First-principles data

According to DFT (r2SCAN), the Hᵢ–Ge_La center in hexagonal lanthanum sesquioxide [P3̄m1] (charge +2, C1 symmetry, local vibrational mode: the 2nd highest of 3 found about its light atoms, a bend or wag of H across its bond to O) has a share of the mode's kinetic energy (on the defect's H) of 0.96 and an angle of the motion from the c axis (for the defect's H) of 46 degrees.
At the DFT (r2SCAN) level, the Sc_Ga–Li_Ga center in hexagonal gallium mononitride (charge -2, Cs symmetry, local vibrational mode: the 4th highest of 9, in a phonon gap) shows a share of the mode's kinetic energy (on the defect's Li) of 0.54, a share of the mode's kinetic energy (on an N 2.01 Å from the defect's Li, the higher in share of 2 such) of 0.19, a share of the mode's kinetic energy (on an N 2.01 Å from the defect's Li, the lower in share of 2 such) of 0.12 and an angle of the motion from the c axis (for the defect's Li) of 51 degrees.
At the DFT (r2SCAN) level, the Si_C–Mg_Si center in 4H-carborundum [P6₃mc] (4H polytype, charge +4, Cs symmetry, local vibrational mode: the 2nd highest of 2 found about its light atoms, mostly of atoms other than the defect's Si, in a phonon gap) (remark: further local modes may be missing) shows a share of the mode's kinetic energy (on the defect's Si) of 0.03.
At the DFT (r2SCAN) level, Sn on C's site next to interstitial C in C [Fd-3m] (charge +1, Cs symmetry, local vibrational mode: the highest of 4 found about its light atoms) (remark: the defect has a further local mode, which wasn't calculated) shows a share of the mode's kinetic energy (on the defect's C) of 0.60, a share of the mode's kinetic energy (on a C 1.31 Å from the defect's C) of 0.23, a share of the mode's kinetic energy (on a C 1.34 Å from the defect's C) of 0.15 and an angle of the motion from a ⟨111⟩ direction (for the defect's C) of 7 degrees.